Computed values

## La35ScMo6O72 (P1)
HSE06 results
computed band gap: 3.7 eV

## C6H10O2N2·H2O (P-1)
HSE06 results
computed band gap: 6.1 eV

## Ir2Hg2B(010) (Cmcm)
r2SCAN results
remark: perhaps lowered by a distortion
surface energy: 0.6 J/m2

## InSnBr3 (R3c)
r2SCAN results
shear modulus: 2 GPa
Young's modulus: 5 GPa

## In16Te8Se15S (Cm)
HSEsol results
volume: 34 Å³/atom

## PrNiGe (I4_1md)
r2SCAN results
shear modulus: 38 GPa
Young's modulus: 100 GPa

## Y16C7PS8 (P-1)
HSE06 results
net magnetic moment: 0.0 μB/atom

## In2TeS2(101) (I4_1md)
r2SCAN+rVV10 results
remark: may be polar
surface energy: 0.6 J/m2